{"compound": "the reaction BCl* + H* → HCl* + B* on Mo(110)", "method": "optB88-vdW//rev-vdW-DF2", "remark": "the same calculation in rev-vdW-DF2 missed its lab check; probably too high; only an estimate, as no saddle converged", "activation barrier from reactants adsorbed at infinite separation [eV]": 1.99}
{"compound": "cyclo[C(CH2)CHCHCHCH]* + O* → cyclo[C(CH)CHCHCHCH]* + OH* on Ru(0001)", "method": "rev-vdW-DF2", "remark": "this method missed its lab check", "activation barrier from reactants adsorbed at infinite separation [eV]": 1.76}